Ba2AgO2Cl2 (I4/mmm)
functional: r2SCAN+rVV10
elongation of the Wulff shape: 1
Wulff shape flatness: 2.31
proportion of the equilibrium particle surface occupied by the dominant facet type: 52 %
area-averaged γ of the equilibrium crystal shape (ECS): 0.54 J/m^2
formation energy of a 5 nm nanoparticle: -2.209 eV per atom
equilibrium crystal shape (ECS) sphericity Ψ: 0.82

Nb10Ge7 (P-31m)
functional: r2SCAN
elongation of the Wulff shape: 1
Wulff shape flatness: 1.1
proportion of the equilibrium particle surface occupied by the dominant facet type: 17.5 %
area-averaged γ of the equilibrium crystal shape (ECS): 1.93 J/m^2
formation energy of a 5 nm nanoparticle: -0.271 eV per atom
equilibrium crystal shape (ECS) sphericity Ψ: 0.98

Y4CN (Imma)
functional: r2SCAN
elongation of the Wulff shape: 1.03
Wulff shape flatness: 1.062
area-averaged γ of the equilibrium crystal shape (ECS): 1.02 J/m^2
formation energy of a 5 nm nanoparticle: -0.627 eV per atom

triclinic magnesium pyrovanadate
functional: r2SCAN
elongation of the Wulff shape: 1.2
Wulff shape flatness: 1.17
proportion of the equilibrium particle surface occupied by the dominant facet type: 21 %
area-averaged γ of the equilibrium crystal shape (ECS): 0.745 J/m^2
formation energy of a 5 nm nanoparticle: -2.699 eV per atom
equilibrium crystal shape (ECS) sphericity Ψ: 0.90

CuCd₂GaSe₄ (I4̄2m)
functional: r2SCAN+rVV10
elongation of the Wulff shape: 1.07
Wulff shape flatness: 1
proportion of the equilibrium particle surface occupied by the dominant facet type: 54.2 %
area-averaged γ of the equilibrium crystal shape (ECS): 0.52 J/m^2
formation energy of a 5 nm nanoparticle: -0.518 eV per atom
equilibrium crystal shape (ECS) sphericity Ψ: 0.93

MnFeB2 (Amm2)
functional: r2SCAN
elongation of the Wulff shape: 1.08
Wulff shape flatness: 1.02
proportion of the equilibrium particle surface occupied by the dominant facet type: 62 %
area-averaged γ of the equilibrium crystal shape (ECS): 2.449 J/m^2
formation energy of a 5 nm nanoparticle: -0.220 eV per atom
equilibrium crystal shape (ECS) sphericity Ψ: 0.91

Sc4C2S (Cmcm)
functional: r2SCAN+rVV10
elongation of the Wulff shape: 1.01
Wulff shape flatness: 1.062
proportion of the equilibrium particle surface occupied by the dominant facet type: 49 %
area-averaged γ of the equilibrium crystal shape (ECS): 1.48 J/m^2
formation energy of a 5 nm nanoparticle: -0.928 eV per atom
equilibrium crystal shape (ECS) sphericity Ψ: 0.89

YTa₃N₆ (P2₁/m)
functional: r2SCAN
elongation of the Wulff shape: 1.02
Wulff shape flatness: 1.31
proportion of the equilibrium particle surface occupied by the dominant facet type: 29.8 %
area-averaged γ of the equilibrium crystal shape (ECS): 1.41 J/m^2
formation energy of a 5 nm nanoparticle: -1.244 eV per atom
equilibrium crystal shape (ECS) sphericity Ψ: 0.89

Co7Pt6 (R-3m)
functional: r2SCAN
elongation of the Wulff shape: 1.02
Wulff shape flatness: 1
proportion of the equilibrium particle surface occupied by the dominant facet type: 21 %
area-averaged γ of the equilibrium crystal shape (ECS): 2.02 J/m^2
formation energy of a 5 nm nanoparticle: 0.106 eV per atom
equilibrium crystal shape (ECS) sphericity Ψ: 0.98

Ti₂TaC₃ (Pnma)
functional: r2SCAN
elongation of the Wulff shape: 1.01
Wulff shape flatness: 1
area-averaged γ of the equilibrium crystal shape (ECS): 1.71 J/m^2
formation energy of a 5 nm nanoparticle: -0.783 eV per atom
equilibrium crystal shape (ECS) sphericity Ψ: 0.81

L12 ScGa3 (Pm-3m)
functional: r2SCAN
elongation of the Wulff shape: 1
Wulff shape flatness: 1
proportion of the equilibrium particle surface occupied by the dominant facet type: 81 %
area-averaged γ of the equilibrium crystal shape (ECS): 0.876 J/m^2
formation energy of a 5 nm nanoparticle: -0.391 eV per atom
equilibrium crystal shape (ECS) sphericity Ψ: 0.90

wolframite-type MgWO4 (P2/c)
functional: r2SCAN
elongation of the Wulff shape: 1.072
Wulff shape flatness: 1.5
proportion of the equilibrium particle surface occupied by the dominant facet type: 24 %
area-averaged γ of the equilibrium crystal shape (ECS): 0.87 J/m^2
formation energy of a 5 nm nanoparticle: -2.576 eV per atom
equilibrium crystal shape (ECS) sphericity Ψ: 0.90

Y3Au (Pnma)
functional: r2SCAN
elongation of the Wulff shape: 1.01
Wulff shape flatness: 1
proportion of the equilibrium particle surface occupied by the dominant facet type: 17 %
area-averaged γ of the equilibrium crystal shape (ECS): 1.10 J/m^2
formation energy of a 5 nm nanoparticle: -0.263 eV per atom
equilibrium crystal shape (ECS) sphericity Ψ: 0.97

CaTi2Rh3 (P4/mmm)
functional: r2SCAN
elongation of the Wulff shape: 1
Wulff shape flatness: 1.76
proportion of the equilibrium particle surface occupied by the dominant facet type: 40.7 %
area-averaged γ of the equilibrium crystal shape (ECS): 1.29 J/m^2
formation energy of a 5 nm nanoparticle: -0.559 eV per atom
equilibrium crystal shape (ECS) sphericity Ψ: 0.87

Li₂Ag₅Cd₅ (C2/m)
functional: r2SCAN+rVV10
elongation of the Wulff shape: 1.01
Wulff shape flatness: 1
area-averaged γ of the equilibrium crystal shape (ECS): 0.991 J/m^2
formation energy of a 5 nm nanoparticle: 0.013 eV per atom
equilibrium crystal shape (ECS) sphericity Ψ: 0.95

Ti₃N₂ (R3̄c)
functional: r2SCAN+rVV10
elongation of the Wulff shape: 1.09
Wulff shape flatness: 1
area-averaged γ of the equilibrium crystal shape (ECS): 2.602 J/m^2
formation energy of a 5 nm nanoparticle: -1.456 eV per atom
equilibrium crystal shape (ECS) sphericity Ψ: 0.95